DFT results

We ran transition-state theory on PBEsol with r2SCAN+rVV10's prefactor on the Co monomer on Cu(100) with a quarter of the first-layer atoms replaced by Ge (remark: not checked against measurements; the adatom is metastable, as it's lower once it enters or rearranges the surface; the added element's arrangement is assumed) and found that its site-to-site jump frequency per path along the easiest direction at 25 °C is 0.00048 s⁻¹, its site-to-site jump frequency per path along the easiest direction at 100 °C is 0.79 s⁻¹, its site-to-site jump frequency per path along the easiest direction at 250 °C is 3600 s⁻¹ and its site-to-site jump frequency per path along the easiest direction at 400 °C is 390000 s⁻¹.